First-principles data

compound; symmetry; system; method; remark; result
AgCu5Sn2; Pm; +1.6% uniaxial strain along [001]; SevenNet-0 (machine-learned potential); -; "strain energy per atom 0.595 meV/atom; σ (uniaxial, tension positive) 0.761 GPa"
SnS; -; 2D form; HSE06@PBE; -; calculated band gap Eg 1.99 eV
SnSi2Ge3; I-4m2; +3% biaxial strain in the (001) plane, other dimensions held; DFT (PBEsol); without LO-TO splitting; highest optical phonon frequency at Γ 352 cm⁻¹
trigonal ordered Sc0.5Ga0.5N; P3m1, trigonal; +2% isotropic strain within the (11-20) plane; GLLB-SC; -; calculated band gap Eg 3.29 eV